Simulation summary

Calculations on the aqueous cleavage of the In-N bond of In(OH)2(H2O)-NHIn(OH)2(H2O) (a cluster model of InN) by HCl (3 further explicit waters, etchant at 1 mol/L, its parts already together, a path on which the metal first binds the new group) with r2SCAN-D4/SMD//B3LYP-D4 (remark: this method missed its lab check; the metal has fewer neighbors than in many solids, so may react far more easily than its film; the metal may hold too few waters; ωB97M-V's barriers on metals are below measured ones; forms with a further bridge, which can be much lower, were left out) yield a ΔG‡ at 25 °C (maximum rise in G from the reactants or any prior minimum) of 54.7 kJ mol⁻¹ and a log10 k (Eyring, per bond, k in s⁻¹, 25 °C, 1 M preassociated etchant) of 3.2.
With PBEsol at r2SCAN's lattice, we obtain for Si_Zr-Si_Zr in monoclinic ZrO2 in P21/c (q = 0, point group C1) an average distance of 4 O neighbors from the defect's Si having the shorter nearest-O distance, 72-site supercell with one k-point of 1.663 Å and a mean Si–O distance (3 O neighbours) at the defect Si with the longer distance to its nearest O, 72-site cell, 1 k-point of 1.798 Å.
Calculations on the reaction Zn(C2H5)2(g) → ZnC2H5* + C2H5* (dissociative adsorption; ZnC2H5 goes to the Sb atom and C2H5 to the Ga atom) at two bonded surface atoms (bare Ga and bare Sb) on clean GaSb(110) (1.58 nm² cell) with ωB97M-V//r2SCAN+rVV10 (remark: r2SCAN+rVV10 missed its lab check on barriers) yield an E_a from the adsorbed state of 0.13 eV, a transition-state energy relative to the separated reactants of -0.75 eV, an activation energy for the back reaction of 0.71 eV and an overall barrier height, largest energy difference between any state and a later, higher one of 0.13 eV.
Calculations on Si3Ge (P-4m2) with Mg on 6.25% of the Ge sites (7.5×10²⁰ cm⁻³) (ordered alloy, periodic array of neutral dopants, at the undoped r2SCAN lattice, no spin-orbit coupling) with r2SCAN meta-GGA (remark: not checked against measurements; its carriers are neither clearly free nor bound) yield an energy of the conduction valley at 0.33 of the way from Γ to Z relative to the band edge in the undoped host of 0.189 eV and a doped-minus-undoped energy of the conduction valley at 0.33 of the way from Γ to Z relative to the conduction band edge of -0.040 eV.
With HSE06 on r2SCAN geometries, we obtain for an O atom (bonded to 2 In and 2 Ga; 2.31 Å from the defect) at interstitial H (charge +1; as a hydroxyl; nearest metals Ga at 2.5 Å, In at 2.6 Å, Ga at 2.6 Å, In at 2.6 Å and Ga at 2.7 Å) in amorphous In-Ga-O with In:Ga = 1:5 (remark: such values missed their lab check; a learned potential made the glass) a ¹⁷O NMR quadrupolar coupling parameter C_Q of 2.73 MHz.
With CCSD(T)//ωB97X-D3(BJ), we obtain for the gas-phase dissociative ionization e⁻ + Mg(NEt2)(OH) → Mg(OH) + NEt2⁺ (rearranged) + 2 e⁻ (remark: not checked against measurements) a thermochemical reaction threshold ΔE(0 K) of 8.21 eV.
Calculations on a near-interface Si dangling bond (two C and one O back-bonds) at SiO2/3C-SiC(001) (0.8 Å into the 3C-SiC from interface 1, total charge 0, reaction: Si• + H2O → Si-OH + H) with r2SCAN meta-GGA (remark: one path at one site in one model; the bonds that change differ from those named; the products have a lower arrangement; not checked against measurements) yield a ΔE = E_final − E_initial of 1.70 eV.
Calculations on v_Hf-W_Hf in monoclinic HfO2 in P21/c (charge -1, spin 1/2, about C1 symmetry, nucleus: O with 2 Hf at 2.11 to 2.22 Å, with the most spin) with HSE06 hybrid DFT (remark: this charge is never the stable one) yield an oxygen-17 hyperfine interaction tensor eigenvalue closest to zero of 86.7 MHz, a ¹⁷O principal hyperfine coupling constant (middle by magnitude) of 87.6 MHz, a largest-magnitude principal value of the ¹⁷O hyperfine tensor of -304 MHz and a core-polarisation term of the isotropic ¹⁷O HFCC of 111 MHz.
With r2SCAN+rVV10, we obtain for one Ar atom in amorphous LaAlO3 (at one cell's lowest site, centred 2.52 Å from the nearest atom of the undisturbed glass, closest contact Ar to O 2.73 Å) (remark: not checked against measurements; a learned potential made the glass) an E(host + dissolved gas) − E(host) − E(free gas) of 0.80 eV and a ΔZPE of dissolution of 0.03 eV.
With ωB97M-V//ωB97X-D3(BJ), we obtain for the gas-phase ligand exchange Ni(CH2CHCH2)Cp + Al(C2H5)3 → Ni(C2H5)Cp + Al(CH2CHCH2)(C2H5)2 (remark: spin-contaminated) an Eckart tunneling correction factor for the highest transition state at 100 °C of 1, an Eckart tunneling correction factor for the highest transition state at 200 °C of 1, an Eckart tunneling correction factor for the highest transition state at 300 °C of 1 and an Eckart tunneling correction factor for the highest transition state at 400 °C of 1.
Calculations on a Ga atom (with a share of the trapped electrons; neighbours O at 1.91, 1.92 and 1.95 Å; nearest metal In at 2.82 Å; 2.52 Å from the defect) at an O vacancy holding one H (charge -1; as H on metal; the missing O was bonded to 2 In, 1 Ga and 1 Zn; nearest metals Zn at 2.0 Å, In at 2.2 Å, In at 2.3 Å, Ga at 2.5 Å and Ga at 3.3 Å) in amorphous In-Ga-Zn oxide (In:Ga:Zn = 4:1:1) with r2SCAN meta-GGA (remark: such values missed their lab check; a learned potential made the glass; it may ionize in a larger cell; metals trap two of the electrons, and in HSE06 such forms are almost never as stable as charge +1; the sign means little, as η is near 1) yield a C_Q(⁷¹Ga) of 13.2 MHz and an EFG asymmetry parameter η of 0.84.
With HSE06-D3(BJ)//r2SCAN+rVV10 with a ωB97M-V cluster correction, we obtain for the etch step (*Ge)2(*GeCl)SiCl + Cl(g) → (*Ge)2SiCl2 + *GeCl• (Cl• breaking the Si-Ge dimer bond, from the Si side) on Si0.5Ge0.5(100) 2×1 with a single Cl bonded to each dimer atom (starting geometry around one Si atom: Si-Cl bond of 2.04 Å, Si-Ge bonds of 2.38, 2.39 and 2.46 Å, in a cell of 1.22 nm²) (remark: not checked against measurements; one random arrangement of the alloy; without the halogen atom's spin-orbit coupling) an E_ads before reaction (negative = bound) of -0.11 eV and an E(product) − E(separated reactants) of -1.93 eV.
Calculations on an ordinary Al–O bond near the interface between the Al2O3 film and the GaN(0001) surface (1.1 Å into the amorphous Al2O3 from interface 2, the N face, (000-1), of GaN against Al2O3, total charge 0, reaction: among the atoms of Al-O + HF, a step that breaks Al-O and O-H and forms Al-O and O-H) with HISS (remark: one path at one site in one model; a more direct path may be much lower; not checked against measurements) yield a transition-state energy relative to the isolated neutral site and gas-phase HF of 2.40 eV.
With RPBE on rescaled r2SCAN geometries, we obtain for the O_i-S_Al defect pair (S off-center) in Al in Fm-3m (supercell of 108 sites, d(O–S) = 4.99 Å, no host neighbors in common, CN(O–Al) = 4, CN(S–Al) = 5) (remark: not checked against measurements; may include binding to the vacancy beside S; may not be converged with the k-mesh) a binding energy of the complex (positive if association is favoured) of 0.056 eV.
Calculations on a Zn atom (neighbours O at 1.95, 2.00 and 2.07 Å; H at 1.65 Å; nearest metal In at 3.10 Å; 1.65 Å from the defect) at an O vacancy holding two H (charge 0; as two H on metals; the missing O was bonded to 2 In and 1 Zn; nearest metals Zn at 2.0 Å, In at 2.2 Å, In at 2.5 Å, Zn at 2.7 Å and In at 3.5 Å) in amorphous In-Zn-O with In:Zn = 5:1 with LAK on r2SCAN geometries (remark: such values missed their lab check; a learned potential made the glass; includes a lasting rearrangement of the glass) yield a ⁶⁷Zn quadrupole coupling constant (C_Q) of 13.2 MHz and an EFG asymmetry parameter η of 0.40.
Calculations on CH2CH2OH adsorbed on Mo(110) already carrying 4.5 N(CH3)2 adsorbates per square nanometre (lateral cell area: 1.12 nm²) with optB88-vdW//rev-vdW-DF2 (remark: the same calculation in rev-vdW-DF2 missed its lab check on clean surfaces; the layer rearranges into a higher form than its reference, and a lower one may exist) yield a formation energy taking CH4(g), H2O(g) and H2(g) as reference states of 1.84 eV and a change in E_ads with respect to the pristine surface (positive = less strongly bound) of 0.95 eV.
With r2SCAN+rVV10, we obtain for the reaction Si-O + HCl → Si-Cl + H-O of one molecule with one Si-O bond in low-density amorphous SiO2 network (IS, molecule beside a single 1.62 Å bond chosen for low E_TS, 4 O around the attacked Si and 2 Si around the leaving O, whose other bond lies at 129° to this one) (remark: the glass is a bond-switching model) a Bader charge on the attacked Si atom of 3.26 e, a Bader charge q(O) of the leaving atom of -1.63 e, a q_Bader(Cl of the molecule) of -0.31 e and an AIM charge on the hydrogen atom being transferred of 0.32 e.
With r2SCAN with HSE06 band edges, we obtain for O_F in tetragonal MgF2 (growth conditions chosen to minimise the dopant's formation energy, chemical potentials of -1.1 eV (O) and -3.34 eV (F) referenced to the elements) (remark: an unsure finite-size correction; not checked against measurements) a formation energy at the VBM for charge state +3 of 0.27 eV and a formation energy at the VBM for charge state +2 of 0.34 eV.
With CCSD(T)//ωB97X-D3(BJ), we obtain for gaseous Si(nBu)F3 (name: butyltrifluorosilane) (remark: the ion is at best metastable; a dipole-bound anion wouldn't show in this basis) an adiabatic electron affinity of -1.02 eV.
With LAK on r2SCAN geometries, we obtain for an O atom (bonded to 4 In; 2.60 Å from the defect) at an O vacancy (charge 0; the missing O was bonded to 4 In; nearest metals In at 1.8 Å, In at 2.0 Å, In at 2.4 Å, In at 2.6 Å and In at 3.3 Å) in amorphous In-Ga-O with In:Ga = 3:1 (remark: such values missed their lab check; a learned potential made the glass; it may ionize in a larger cell) a ¹⁷O NMR quadrupolar coupling parameter C_Q of -2.06 MHz.
Calculations on Cu_Ti in rutile (TiO2) (N↑ − N↓ equivalent to 3 μB at q = 0 and 2 μB at q = -1) with DD-r2SCAN (remark: the same atoms are lower as another defect; depends on the cell's size; the host also self-traps holes; from an extrapolated curve; such barriers missed their lab check, and real ones can be far lower) yield a hole capture barrier E_b (classical, CCD, initial charge state q = -1) of 0.11 eV and a Marcus activation energy for hole capture by the defect in charge state -1 of 0.10 eV.
With r2SCAN+rVV10, we obtain for In-doped layered hexagonal GaN (8.33% of cation sites, layers held flat) (lattice-matched in plane to wurtzite (0001), biaxially strained by +1%, one SQS supercell (Ga44In4N48)) (remark: not checked against measurements) an a-axis length of 3.239 Å and a c of 5.004 Å.
Calculations on the ligand-exchange pathway from WH(O)F3 + SiH4 to WH2(O)F2 + SiH3F in the gas phase with r2SCAN-D4//ωB97X-D3(BJ) (remark: not checked against measurements) yield a ΔH_r(T = 298 K) of 8.5 kJ mol⁻¹.
Calculations on SiCH3 adsorbed on Si-terminated NiSi2(111) precovered with 5.2 CH3 per nm² (1.15 nm² cell) with RPBE//rev-vdW-DF2 (remark: the same calculation in rev-vdW-DF2 missed its lab check on clean surfaces) yield a formation energy taking CH4(g), SiH4(g) and H2(g) as reference states of 0.88 eV and a change in E_ads with respect to the pristine surface (positive = less strongly bound) of 0.39 eV.